Calculated properties

When a hexagonal Na₂LiSn(101̄0) slab in P6₃/mmc (film 13.0 angstroms in thickness) is calculated with PBE, the mean density of states in a window of roughly ±0.2 eV centred on E_F is 0.536 states/eV per atom.

When a tetragonal KNi₂Se₂(100) slab in I4/mmm (film 7.7 angstroms in thickness) is calculated with PBEsol, the mean density of states in a window of roughly ±0.2 eV centred on E_F is 1.008 states/eV per atom.

We ran PBEsol on a hexagonal ordered W₀.₅Mo₀.₅N(112̄0) slab in P6̄m2 (film 7.1 angstroms in thickness) and found that its mean density of states in a window of roughly ±0.2 eV centred on E_F is 0.622 states/eV per atom.

We ran LDA on a cubic nickel disilicide(111) slab in Fm3̄m (film 18.9 angstroms in thickness) and found that its mean density of states in a window of roughly ±0.2 eV centred on E_F is 0.325 states/eV per atom.

We ran LDA on a cubic LiCrRu₂(110) slab in Fm3̄m (film 10.3 angstroms in thickness) (remark: doubtful) and found that its mean density of states in a window of roughly ±0.2 eV centred on E_F is 0.986 states/eV per atom.

We ran vdW-DF-cx on an orthorhombic FePtNi₂(110) slab in Pmmm (film 4.1 angstroms in thickness) and found that its mean density of states in a window of roughly ±0.2 eV centred on E_F is 1.024 states/eV per atom, its spin polarization P close to the Fermi level is -57.28 % and its maximum site-projected spin moment is 3.001 μ_B.

When a 2D sheet of monoclinic ordered Zr₀.₅Ti₀.₅Se₂ in P2/m (layer count 3) is calculated with LDA (remark: doubtful), the mean density of states in a window of roughly ±0.2 eV centred on E_F is 0.186 states/eV per atom.

We ran PBEsol on a CsCl-type iron monoaluminide(110) slab (film 4.1 angstroms in thickness) and found that its mean density of states in a window of roughly ±0.2 eV centred on E_F is 0.939 states/eV per atom, its spin polarization P close to the Fermi level is -50.57 % and its maximum site-projected spin moment is 2.348 μ_B.

We ran PBEsol on trigonal CoNi₂Al₃ in P3̄m1 and found that its mean density of states in a window of roughly ±0.2 eV centred on E_F is 0.646 states/eV per atom.

We ran PBEsol on a hexagonal ordered Ta₀.₅Nb₀.₅C(112̄0) slab in P6̄m2 (film 5.6 angstroms in thickness) and found that its mean density of states in a window of roughly ±0.2 eV centred on E_F is 0.269 states/eV per atom.

When a tetragonal TaVC₂(110) slab in P4/mmm (film 10.9 angstroms in thickness) is calculated with rVV10, the mean density of states in a window of roughly ±0.2 eV centred on E_F is 0.557 states/eV per atom.

When a tetragonal Ta₄RuNi(100) slab in I422 (film 6.3 angstroms in thickness) is calculated with PBE, the mean density of states in a window of roughly ±0.2 eV centred on E_F is 1.052 states/eV per atom.